[r²SCAN] Ge vacancy near the SiO2/relaxed Si0.25Ge0.75(001) interface, Si0.25Ge0.75 side of interface 2, d = 6.1 Å, NN = 3 Ge + 1 Si (remark: one site in one model; one charge is only metastable; not converged with the cell's size; the same calculation in HSE06 missed its lab check): +1/0 CTL relative to the Si0.25Ge0.75 VBM = -0.25 eV